SiBrCl2 in C2/m by strained cells' levels (r2SCAN, without spin-orbit coupling) -> electron deformation potential 0.8 eV
Al2As4Sr3 in #15 by strained cells' levels (r2SCAN, without spin-orbit coupling) -> electron deformation potential 2.2 eV
Ga3InSe4 in #186 by strained cells' levels (r2SCAN, without spin-orbit coupling) -> electron deformation potential 5.2 eV
CdMg3Se4 in #215 by strained cells' levels (r2SCAN, without spin-orbit coupling) -> electron deformation potential 3.0 eV
AlKSb4 in #62, temperature: 600, bands: hse06, carriers: electrons, doping: 19 by strained cells' levels (r2SCAN, without spin-orbit coupling) -> electron deformation potential 3.9 eV
LiS2Sc in #166 by strained cells' levels (r2SCAN, without spin-orbit coupling) -> electron deformation potential 3.4 eV
stannite-type CdCu2SiTe4 by strained cells' levels (r2SCAN, without spin-orbit coupling) -> electron deformation potential 4.7 eV
SrBiO3 in R3 by strained cells' levels (r2SCAN, without spin-orbit coupling) -> electron deformation potential 4.0 eV
NaLaSe4 in P4/nbm by strained cells' levels (r2SCAN, without spin-orbit coupling) -> electron deformation potential 0.9 eV
beta-Ga2O3 in C2/m by strained cells' levels (r2SCAN, without spin-orbit coupling) -> electron deformation potential 7.4 eV
Na2Se3Si in #36 by strained cells' levels (r2SCAN, without spin-orbit coupling) -> electron deformation potential 0.8 eV
CdMgO4Zn2 in #7, temperature: 900, bands: hse06, carriers: electrons, doping: 19 by strained cells' levels (r2SCAN, without spin-orbit coupling) -> electron deformation potential 2.4 eV
BPSi2 in #122, temperature: 900, bands: hse06, carriers: electrons, doping: 19 by strained cells' levels (r2SCAN, without spin-orbit coupling) -> electron deformation potential 3.1 eV
CuGaSe4Si in #82 by strained cells' levels (r2SCAN, without spin-orbit coupling) -> electron deformation potential 5.7 eV
Ga2Se2Te in #109, temperature: 900, bands: hse06, carriers: electrons, doping: 19 by strained cells' levels (r2SCAN, without spin-orbit coupling) -> electron deformation potential 0.8 eV
AlCd2CuTe4 in #121 by strained cells' levels (r2SCAN, without spin-orbit coupling) -> electron deformation potential 6.4 eV
Ag2GaInSe4 in #82 by strained cells' levels (r2SCAN, without spin-orbit coupling) -> electron deformation potential 4.7 eV
CdGeP2 chalcopyrite by strained cells' levels (r2SCAN, without spin-orbit coupling) -> electron deformation potential 5.2 eV
CdCu2Se2SiTe2 in #5, temperature: 600, bands: hse06, carriers: electrons, doping: 19 by strained cells' levels (r2SCAN, without spin-orbit coupling) -> electron deformation potential 5.9 eV
MgO3Sb in #146 by strained cells' levels (r2SCAN, without spin-orbit coupling) -> electron deformation potential 3.9 eV
Ca6FNSn2 in #225 by strained cells' levels (r2SCAN, without spin-orbit coupling) -> electron deformation potential 2.4 eV
Ca3PbSe4 in Pmmm by strained cells' levels (r2SCAN, without spin-orbit coupling) -> electron deformation potential 3.0 eV
BiGeTe3 in #162 by strained cells' levels (r2SCAN, without spin-orbit coupling) -> electron deformation potential 3.9 eV
AsInSeZn in #31, temperature: 900, bands: hse06, carriers: electrons, doping: 19 by strained cells' levels (r2SCAN, without spin-orbit coupling) -> electron deformation potential 5.9 eV